Simulation summary

hexagonal C₂GaMgMn₄ [P6̄m2] by r2SCAN meta-GGA → absorption cross section per unit volume of a small sphere in water from 400 to 700 nm 14 μm²/μm³, absorption cross section per unit volume of a small sphere in water from 700 to 1350 nm 5.3 μm²/μm³